Calculated properties

## CdBeGeSO3 [P1, #1]
r²SCAN+D3(BJ) results
remark: doubtful: it includes the strain energy of another functional's geometry
mixing energy relative to BeCdGeO4 and BeCdGeS4 in the I-4 structure: 7.048 meV atom⁻¹

## CdBeGeS3O [P1, #1]
r²SCAN+D3(BJ) results
remark: doubtful: it includes the strain energy of another functional's geometry
mixing energy relative to BeCdGeO4 and BeCdGeS4 in the I-4 structure: 40.00 meV atom⁻¹